MEAM (force field) gives Co1 Fe3 Ni2 (space group Pmmm, #47) (remark: doubtful: it relaxed to a cell whose proportions differ from the given one's by over 8%) a frequency of the lowest Γ-point optical mode (negative values denote imaginary frequencies) of -35.85 cm⁻¹.

SevenNet-l3i5 (machine-learned potential) gives Gd1 K1 O1 Se1 (space group R3m, #160) a frequency of the lowest Γ-point optical mode (negative values denote imaginary frequencies) of 81.40 cm⁻¹.

MEAM (force field) gives Co1 Fe2 Mn1 (space group Imm2, #44) a frequency of the lowest Γ-point optical mode (negative values denote imaginary frequencies) of 86.25 cm⁻¹.

PBEsol gives PtCu4 (space group R-3m) a frequency of the lowest Γ-point optical mode (negative values denote imaginary frequencies) of 59.10 cm⁻¹.

PET-OMat-S+D3(BJ) (machine-learned potential) gives In2SeS (space group R3m) a frequency of the lowest Γ-point optical mode (negative values denote imaginary frequencies) of 38.21 cm⁻¹.

PBEsol gives In1 O3 Sc1 (space group R3c, #161) a frequency of the lowest Γ-point optical mode (negative values denote imaginary frequencies) of 139.4 cm⁻¹, a direction-averaged optical dielectric constant of 4.781, a long-wavelength index of refraction (isotropic average) of 2.187 and an optical anisotropy Δn (ne − no) of -0.069.

SevenNet-l3i5 (machine-learned potential) gives Ge2 Si3 Sn1 (space group P3m1, #156) a frequency of the lowest Γ-point optical mode (negative values denote imaginary frequencies) of 60.66 cm⁻¹.

PET-OMAD-S (machine-learned potential) predicts that WMoSi4 (space group Cmme) has a frequency of the lowest Γ-point optical mode (negative values denote imaginary frequencies) of 131.1 cm⁻¹.

PBEsol predicts that PbCdTe2 (space group R-3m) has a frequency of the lowest Γ-point optical mode (negative values denote imaginary frequencies) of 55.13 cm⁻¹.

PET-OMat-S (machine-learned potential) gives RuCuAl4 (space group R-3m) a frequency of the lowest Γ-point optical mode (negative values denote imaginary frequencies) of 88.08 cm⁻¹.

MACE-MPA-0 (machine-learned potential) predicts that As1 Ca1 Mn2 P1 (space group P3m1, #156) has a frequency of the lowest Γ-point optical mode (negative values denote imaginary frequencies) of 116.9 cm⁻¹.

rigid-ion Morse (force field) predicts that LiNbO3-type MgSiO3 has a frequency of the lowest Γ-point optical mode (negative values denote imaginary frequencies) of 200.5 cm⁻¹.